DFT results

Formula; Symmetry; Theory; Result
Y5In6; Immm; r²SCAN; "average Bader charge of Y 1.42 e; average Bader charge of In -1.18 e"
ScMgCu4Sn2; P4/mmm; r²SCAN; "elastic constant C11 183 GPa; elastic constant C12 38.3 GPa; elastic constant C13 85.6 GPa; elastic constant C33 122 GPa; elastic constant C44 51.4 GPa; elastic constant C66 17.5 GPa"